Calculated properties

HSE06 hybrid DFT gives Rb2PbO3 in Cmc21 a calculated VBM–CBM gap of 2.79 eV.
r2SCAN+rVV10 predicts that silicon monoselenide in Cmc2₁, No. 36 has a sliding barrier ΔE_slide of 5.16 meV Å⁻² and an interlayer slip barrier (harder-to-shear interface if there are two) of 5.16 meV Å⁻².
r2SCAN linear response gives PdCo₃ in P6₃/mmc, No. 194 (transition: Curie) a T_C^MFA (linear response) of 2555 K and a Weiss temperature from linear-response exchange parameters of 2555 K.
r2SCAN meta-GGA gives the (100) surface of La₄Ge₅Si₂ in P2/m, No. 10 a surface energy σ of 0.69 J m⁻².
the study of a defect in HSE06 (with r2SCAN's lattice and size correction) gives vanadium at the calcium position in B1 calcium oxide a donor level below the CBM (HSE06) of 2.19 eV and a HSE06 ionization energy of the deepest defect level, measured from the nearer band edge of 2.19 eV.
r2SCAN meta-GGA predicts that an isolated Al solute atom in FeB-type zirconium monosilicide has an E_sol(Al_Zr) of 1.48 eV, an E_sol(Al_Zr) at the solubility limit of 1.53 eV, a ΔV per Al-for-Zr substitution of -3.6 Å^3 and an E_b(Al_Zr–vacancy) of 0.24 eV.
r2SCAN+U, scaled to measurement predicts that olivine-type magnesium thioaluminate has a r²SCAN+U emission energy E_em of Mn²⁺ of 1.79 eV.
r2SCAN meta-GGA predicts that nickel aluminate in Fd-3m, No. 227 has an E_f of -2.64 eV/atom. Experimentally, NiAl2O4 (Fd-3m) has a formation enthalpy of -1920.5 kJ/mol, or -2.8435 eV/atom (cubic, 298 K).
HSE06+D3 predicts that Al₂MgSe₂S₂ in R-3m, No. 166 has a calculated VBM–CBM gap of 3.27 eV.
HSE06 hybrid DFT predicts that Ga₁₀Si₂O₁₉ in Pm, No. 6 has a calculated minimum direct band gap of 4.50 eV.
a search for hops corrected in HSE06 (with a learned potential, which alone relaxed some or all structures) gives orthorhombic CaTiO3 in Pnma (ion: O, by: vacancy, directions: 1) (remark: here with no correction for the supercell's size) a HSE06 migration energy for vacancy-mediated O diffusion along the most favorable pathway of 0.31 eV.
the study of adsorption in HSE06+D4 (starting from r2SCAN+rVV10's structures) predicts that the (11-20) surface of In₄CdSb₄S in R3m, No. 160 has a ΔE_ads of O (HSE06-D4) of 1.41 eV.